First-principles data

* AgYS2 (R3m): PBEsol average electron effective mass 0.60 m₀